First-principles data

PBE+D4 gives a two-dimensional structure of LiBr (under an in-plane biaxial strain of +1.6%) (remark: without LO-TO splitting) a maximum zone-center phonon frequency (no LO-TO splitting) of 320 1/cm.